With r2SCAN+rVV10, we obtain for C10H10Cu3N4O12 (space group P21/c) a gap slope with pressure of -24.0 meV/GPa, a computed gap slope with log volume of 0.54 eV, a computed least direct gap slope with log volume of 0.45 eV, a log moment slope with log volume of 0.09 and a hydrostatic bulk modulus of 22.6 GPa. Calculations on KNbI3Cl3 (space group R3m) with r2SCAN+rVV10 yield a distance to the next valence band of 0.00 eV. Calculations on TlCoVCl6 (space group C2) with r2SCAN+U+rVV10 yield a field gradient Vzz (V) of -6.44 ×10²¹ V/m², a field gradient's asymmetry (V) of 0.96, a quadrupole coupling size (V) of 8.10 MHz and a highest NQR line (V) of 1.56 MHz. With r²SCAN, we obtain for La2GdMg3Pt2Au (space group Amm2) a volume of 23.3 Å³ per atom. With r2SCAN+U, we obtain for NaAg2PuCl6 (space group R-3) a magnetisation of 0.22 T. With r²SCAN, we obtain for Mo2CrIr5 (space group Amm2) an energy of formation of -0.29 eV per atom. With r²SCAN, we obtain for BaPtP (space group P213) a unscreened plasma energy of free electrons of 1.69 eV, a lowest plasmon of 12.40 eV, a sunlight absorbed by an opaque piece of 58 %, a daylight through a 10 nm film of 33 % and a mean interband ε2 from 800 to 2500 nm of 21. With r2SCAN+rVV10, we obtain for Ba8BiAs3I4 (space group R-3m) a volume of 42.5 Å³ per atom. With r²SCAN, we obtain for Sr2PtHfO6 (space group P21/c) a shear modulus of 84.0 GPa, a Young's modulus of 218 GPa, a Poisson ratio of 0.30, a density of 8.27 g/cm³, a hydrostatic bulk modulus of 181 GPa and a universal anisotropy index of 0.41. With r²SCAN, we obtain for Ca6PdPt5 (space group Cmmm) a mean Bader charge (Ca) of 1.36 e, a mean Bader charge (Pd) of -1.01 e and a mean Bader charge (Pt) of -1.43 e. With r²SCAN, we obtain for CaLa4Y3S8 (space group R-3m) a reflectance (450 nm) of 21 %, a reflectance (550 nm) of 33 %, a reflectance (633 nm) of 60 % and a reflectance (650 nm) of 65 %. With r²SCAN, we obtain for Y3Ag2In3 (space group P-62m) a mean Bader charge (Y) of 1.62 e, a mean Bader charge (Ag) of -1.34 e and a mean Bader charge (In) of -0.72 e. Calculations on CaNi5 (space group Imma) with r²SCAN yield a permittivity at 633 nm (ε1) of -8.3 and a permittivity at 633 nm (ε2) of 20. With r2SCAN shifted to the HSE06 gap, we obtain for ThPuO4 (space group R-3m) a refractive index at 589 nm (across c) of 2.26 and a refractive index at 589 nm (along c) of 2.14. With r2SCAN+rVV10, we obtain for CdZnTeSe (space group R3m) a mean electron mass of 0.11 electron masses. Calculations on La2CoN2 (space group I4/mmm) with r²SCAN yield a nearest neighbours (Co–N) of 1.82 Å and a nearest neighbours (La–N) of 2.45 Å. With r2SCAN+rVV10, we obtain for Pa2GeS6 (space group Pnnm) a field gradient Vzz (Pa) of 9.89 ×10²¹ V/m², a field gradient's asymmetry (Pa) of 0.02, a field gradient Vzz (Ge) of -2.15 ×10²¹ V/m², a field gradient's asymmetry (Ge) of 0.17, a quadrupole coupling size (Ge) of 10.2 MHz and a highest NQR line (Ge) of 1.70 MHz. Calculations on Li4MnF7 (space group P-1) with HSE06 yield a computed least direct gap of 3.81 eV. With r²SCAN, we obtain for Ti5Rh6Pd (space group Immm) a unscreened plasma energy of free electrons of 2.71 eV, a least unscreened plasma energy over polarisations of 2.42 eV, a lowest plasmon of 10.64 eV, a sunlight absorbed by an opaque piece of 43 %, a daylight through a 10 nm film of 17 % and a width of hyperbolic range of 0.00 eV. With r²SCAN, we obtain for Y5PS5 (space group C2/m) a states at the Fermi level per eV per atom of its element (Y 4d) of 0.49, a states at the Fermi level per eV per atom of its element (P 3p) of 0.060 and a states at the Fermi level per eV per atom of its element (S 3p) of 0.048. Calculations on ScPd9Ga2 (space group P4/mmm) with r²SCAN yield a shear modulus of 49.9 GPa, a Young's modulus of 136 GPa, a Poisson ratio of 0.37, a density of 10.5 g/cm³, a hydrostatic bulk modulus of 170 GPa and a universal anisotropy index of 1.7. Calculations on YHfRh (space group Pnma) with r²SCAN yield a resistivity times mean free path along worst axis of 29.0 ×10⁻¹⁶ Ω m². With r²SCAN, we obtain for Mg2NiSn2 (space group C2/m) an energy of formation of -0.20 eV per atom. Calculations on CuP10 (space group P-1) with r2SCAN+rVV10 yield a hole density of states mass of 3.4 m_e, an effective density of valence states at 300 K of 1.6e+20 per cm³ and a distance to the next valence band of 0.14 eV. Calculations on Na3PdCr2S6 (space group C2/m) with r²SCAN yield an electron mass (at 7° from a) of 2.2 m_e, an electron mass (along b) of 9.0 m_e and an electron mass (at 7° from the normal to the ab plane) of 10 m_e. Calculations on YPtIn5 (space group P4/mmm) with r²SCAN yield an electrons per atom (filled shells, Y 4d) of 2.4, a band centre from the Fermi level (filled shells, Y 4d) of -2.62 eV, an electrons per atom (filled shells, Pt 5d) of 9.0, a band centre from the Fermi level (filled shells, Pt 5d) of -3.96 eV, an electrons per atom (filled shells, In 5s) of 1.1 and a band centre from the Fermi level (filled shells, In 5s) of -6.02 eV. Calculations on YAg2GaS4 (space group P1) with r2SCAN shifted to the HSE06 gap yield a refractive index at long wavelengths of 2.48, an electronic permittivity of 6.17, a refractive index at 589 nm of 2.67, a birefringence at long wavelengths of 0.081, a birefringence at 589 nm of 0.126 and an onset of direct absorption at 1 per μm of 2.33 eV. Calculations on BaMg3Pd2 (space group Cmcm) with r²SCAN yield a volume of 23.4 Å³ per atom. With r²SCAN, we obtain for MnCo2PtN (space group P4/mmm) a mean Bader charge (Mn) of 1.14 e, a mean Bader charge (Co) of 0.68 e, a mean Bader charge (Pt) of -1.06 e and a mean Bader charge (N) of -1.44 e. Calculations on Sc3TiPt4 (space group I4/mmm) with r²SCAN yield an electrons per atom (filled shells, Sc 3d) of 1.8, a band centre from the Fermi level (filled shells, Sc 3d) of -3.17 eV, an electrons per atom (filled shells, Ti 3d) of 2.8, a band centre from the Fermi level (filled shells, Ti 3d) of -2.56 eV, an electrons per atom (filled shells, Pt 5d) of 9.0 and a band centre from the Fermi level (filled shells, Pt 5d) of -3.93 eV. With r2SCAN+U, we obtain for congolite (Fe3B7O13Cl) an energy above hull of 0.0 meV/atom and a density of 3.56 g/cm³. When Fe3B7O13Cl (R3c) is measured, the density is 3.576 g/cm³ (trigonal boracite, 298 K, from X-ray cell, X-ray diffraction). With r²SCAN, we obtain for Sc2ZnAl (space group Fm-3m) (remark: metallic, and in good metals electrons carry most of the heat) an electronic thermal conductivity by Wiedemann Franz at 300 K of 35 W/(m K), a bulk over shear modulus of 1.58, a longitudinal sound speed of 6.16 km/s, a transverse sound speed of 3.61 km/s, a mean sound speed of 4.00 km/s, a Debye temperature of 447 K and a minimum lattice thermal conductivity of 1.0 W/(m K).